GGA-PBE predicts that Na6SbBi [P-6m2] (remark: doubtful) has a Voigt–Reuss–Hill shear modulus of 10.64 GPa, an aggregate Young's modulus Y (VRH) of 26.49 GPa, a second-order elastic constant C11 of 36.42 GPa, a second-order elastic constant C12 of 14.86 GPa, a second-order elastic constant C13 of 3.32 GPa and a second-order elastic constant C33 of 40.38 GPa. GGA-PBEsol predicts that AlScZnO4 [Imma] has a Voigt–Reuss–Hill shear modulus of 85.85 GPa, an aggregate Young's modulus Y (VRH) of 221.3 GPa, a VRH Poisson's ratio of 0.289, a polycrystalline longitudinal sound velocity of 8.010 km s⁻¹ and an aggregate shear-wave velocity VS of 4.364 km s⁻¹. GGA-PBEsol predicts that cubic perovskite PbKBr3 has a Voigt–Reuss–Hill shear modulus of 7.72 GPa, an aggregate Young's modulus Y (VRH) of 20.70 GPa, a second-order elastic constant C11 of 53.00 GPa, a second-order elastic constant C12 of 5.85 GPa and a second-order elastic constant C44 of 2.81 GPa. MACE-MPA-0 (machine-learned potential) gives ZnMg2S3 [P3m1] a Voigt–Reuss–Hill shear modulus of 22.25 GPa, an aggregate Young's modulus Y (VRH) of 59.37 GPa, a second-order elastic constant C11 of 95.97 GPa, a second-order elastic constant C12 of 44.41 GPa, a second-order elastic constant C13 of 37.51 GPa and a second-order elastic constant C33 of 105.4 GPa. MACE-MPA-0 (machine-learned potential) predicts that SnIn7Au4 [P-43m] has a Voigt–Reuss–Hill shear modulus of 16.72 GPa, an aggregate Young's modulus Y (VRH) of 45.50 GPa, a second-order elastic constant C11 of 78.67 GPa, a second-order elastic constant C12 of 42.16 GPa and a second-order elastic constant C44 of 15.77 GPa. GFN1-xTB (tight binding) predicts that wurtzite GaAs has a Voigt–Reuss–Hill shear modulus of 30.10 GPa, an aggregate Young's modulus Y (VRH) of 76.54 GPa and a ΔE relative to the ZB phase of 4.44 meV per atom. Experimentally, GaAs (F-43m) has a Young's modulus of 116 GPa. Experimentally, GaAs (zincblende, F-43m) has a shear modulus of 48.8 GPa (isotropic polycrystal average). PET-OMat-S (machine-learned potential) gives chalcopyrite SnCdAs2 a Voigt–Reuss–Hill shear modulus of 19.10 GPa, an aggregate Young's modulus Y (VRH) of 49.81 GPa, a second-order elastic constant C11 of 57.18 GPa, a second-order elastic constant C12 of 33.75 GPa, a second-order elastic constant C13 of 35.17 GPa and a second-order elastic constant C33 of 58.39 GPa. In the lab, it shows a Young's modulus of 75 GPa. SevenNet-l3i5+D3(BJ) (machine-learned potential) predicts that NbTaP2 [Imm2] has a Voigt–Reuss–Hill shear modulus of 102.8 GPa, an aggregate Young's modulus Y (VRH) of 263.1 GPa, a VRH Poisson's ratio of 0.279, a polycrystalline longitudinal sound velocity of 6.115 km s⁻¹, an aggregate shear-wave velocity VS of 3.386 km s⁻¹ and a Debye temperature from elastic constants of 450.0 K. rigid-ion Morse (force field) predicts that Sn2ZnMgO6 [R3] has a Voigt–Reuss–Hill shear modulus of 64.34 GPa, an aggregate Young's modulus Y (VRH) of 168.8 GPa, a second-order elastic constant C11 of 288.3 GPa, a second-order elastic constant C12 of 115.1 GPa, a second-order elastic constant C13 of 81.46 GPa and a second-order elastic constant C33 of 228.0 GPa. PET-OMat-S (machine-learned potential) predicts that Ni3PdCo2Fe2 [Pmm2] has a Voigt–Reuss–Hill shear modulus of 85.89 GPa, an aggregate Young's modulus Y (VRH) of 203.6 GPa, a VRH Poisson's ratio of 0.185, a polycrystalline longitudinal sound velocity of 4.928 km s⁻¹, an aggregate shear-wave velocity VS of 3.063 km s⁻¹ and a Debye temperature from elastic constants of 443.9 K. PET-OMat-S (machine-learned potential) gives Ru4Mn2MoZr [R-3m] a Voigt–Reuss–Hill shear modulus of 71.95 GPa, an aggregate Young's modulus Y (VRH) of 193.6 GPa, a second-order elastic constant C11 of 329.3 GPa, a second-order elastic constant C12 of 159.7 GPa, a second-order elastic constant C13 of 141.7 GPa and a second-order elastic constant C33 of 337.6 GPa. PET-OMAD-S (machine-learned potential) gives Ru11Mo [R32] a Voigt–Reuss–Hill shear modulus of 177.0 GPa, an aggregate Young's modulus Y (VRH) of 448.3 GPa, a second-order elastic constant C11 of 555.1 GPa, a second-order elastic constant C12 of 194.0 GPa, a second-order elastic constant C13 of 193.7 GPa and a second-order elastic constant C33 of 609.3 GPa. GFN1-xTB (tight binding) predicts that Ti6ZrN7 [C2/m] has a Voigt–Reuss–Hill shear modulus of 112.5 GPa and an aggregate Young's modulus Y (VRH) of 290.1 GPa. PET-OMAD-S (machine-learned potential) gives SiSn [P-6m2] a Voigt–Reuss–Hill shear modulus of 29.65 GPa, an aggregate Young's modulus Y (VRH) of 75.82 GPa, a second-order elastic constant C11 of 97.80 GPa, a second-order elastic constant C12 of 43.25 GPa, a second-order elastic constant C13 of 28.02 GPa and a second-order elastic constant C33 of 119.3 GPa. PBE+D3(BJ) gives VScCl8 [P2] a Voigt–Reuss–Hill shear modulus of 5.28 GPa and an aggregate Young's modulus Y (VRH) of 14.03 GPa. MACE-MPA-0 (machine-learned potential) gives Hf2Zr2SnSe10 [R-3m] (remark: doubtful: it relaxed to a cell whose proportions differ from the given one's by over 8%) a Voigt–Reuss–Hill shear modulus of 24.45 GPa, an aggregate Young's modulus Y (VRH) of 62.63 GPa, a second-order elastic constant C11 of 170.1 GPa, a second-order elastic constant C12 of 52.22 GPa, a second-order elastic constant C13 of 40.18 GPa and a second-order elastic constant C33 of 27.66 GPa.